Calculated properties

When gaseous Mo(vtms)(CO)4 (name: tetracarbonyl(vinyltrimethylsilane)molybdenum) is calculated with ωB97M-V//ωB97X-D3(BJ) (remark: a structure keeps a stray imaginary mode), the change in the cation's energy on relaxing from the neutral's geometry is -0.36 eV and the change in the anion's energy on relaxing from the neutral's geometry is -0.77 eV.
We ran ωB97M-V//ωB97X-D3(BJ) on gaseous MoF5(NiPr2) (name: (diisopropylamido)pentafluoromolybdenum) (remark: the ion is at best metastable) and found that its change in the cation's energy on relaxing from the neutral's geometry is -0.88 eV.